First-principles data

crystal & symmetry & system & functional & remark & result \\
\hline
Zn$_3$CdGa$_2$P$_2$N$_8$ & P1 & - & PET-MAD-S 1.6 (machine-learned potential) & - & bulk modulus 181 GPa \\
Ta$_{10}$MoW & C2/m & +1.5% equibiaxial strain in (001) & EAM (force field) & without LO-TO splitting & highest zone-center phonon frequency 195 cm⁻¹ \\
BaB2HfO6 & R-3 & - & GGA-PBEsol & doubtful & hole mass (harmonic mean over directions) 4.737 m_e \\
LiTiNO & Pmmn & - & GGA-PBEsol & doubtful & mean electron effective mass 0.82 electron masses \\
BaSn$_2$S$_3$ & I4/mmm & - & GGA-PBEsol & doubtful: the gap is so narrow that the bands may be inverted & mean electron effective mass 0.10 electron masses \\
Mg$_4$Bi$_2$AsPO$_{12}$ & Amm2 & at p = 6 GPa & LDA & - & theoretical band gap 3.60 eV \\
CaCu$_4$In & F$\bar{4}$3m & uniaxial strain ε = -0.75% along [001] & HSE & without LO-TO splitting & highest zone-center phonon frequency 235 cm⁻¹ \\
Tl$_2$LiAgThO$_4$ & Cm & - & GGA-PBEsol & - & hole mass (harmonic mean over directions) 0.691 m_e; shear modulus (Hill average) 14.03 GPa; Young's modulus (Hill average) 37.21 GPa; Poisson's ratio (Hill average) 0.327; longitudinal speed of sound in a polycrystal 2.610 km/s \\
Cu$_2$SiS$_3$ & Imm2 & - & PET-OMat-S (machine-learned potential) & - & volume 17.8 Å³ per atom \\
Sr$_2$CdSi & Amm2 & - & r2SCAN-L & - & formation energy -0.35 eV per atom \\
KNaLi$_2$Se$_2$ & P4mm & - & r2SCAN+D3(BJ) & - & volume 21.7 Å³ per atom \\
ruthenium aluminide & P2$_1$3 & - & r²SCAN & - & density of states within about 0.2 eV of the Fermi level 0.718 states/eV per atom \\
Rb$_2$CaMgSb$_2$ & P$\bar{4}$m2 & - & r2SCAN+D3(BJ) & - & formation energy -0.87 eV per atom \\
CuZn$_2$BS$_4$ & I$\bar{4}$ & - & HSE & - & highest zone-centre vibration of the computed cell 649.0 cm⁻¹ \\
Fr3CsPt2H4 & Amm2 & -1.5% biaxial strain in the (100) plane & HISS & - & volume 26.8 Å³ per atom \\
In4PAsSb2 & Pmm2 & at 1.5 GPa & GGA-PBEsol & without LO-TO splitting & highest zone-center phonon frequency 292 cm⁻¹ \\
YLaSi$_2$ & Amm2 & - & r²SCAN & - & resistivity at 300 K 49.3 μΩ cm \\
Mo$_2$Si$_2$C & P6$_3$/mmc & - & r2SCAN+rVV10+SOC & - & density of states within about 0.2 eV of the Fermi level 0.442 states/eV per atom \\
WSTe & P$\bar{3}$m1 & constrained to the HfSTe lattice & r2SCAN+rVV10 & - & mean distance to the nearest neighbour 2.649 Å; mean distance from the W site to its 6 nearest neighbours 2.649 Å \\
Ca$_2$CdIBr$_5$ & Cm & uniaxial strain ε = +1.2% along [010] & rVV10 & - & lowest optical phonon at the zone centre (negative if imaginary) 30.52 cm⁻¹ \\
SrPbP & P4/nmm & - & optB88-vdW & - & volume 30.6 Å³ per atom \\
Na$_4$BaP$_2$ & R$\bar{3}$m & constrained to the Na$_4$RaP$_2$ lattice & HSE & without LO-TO splitting & highest zone-center phonon frequency 240 cm⁻¹ \\
ZnIn$_2$SnN$_4$ & I$\bar{4}$ & - & HISS & - & theoretical smallest direct gap 1.492 eV \\
WAu$_3$ & P6$_3$/mmc & - & r²SCAN & - & volume 17.0 Å³ per atom \\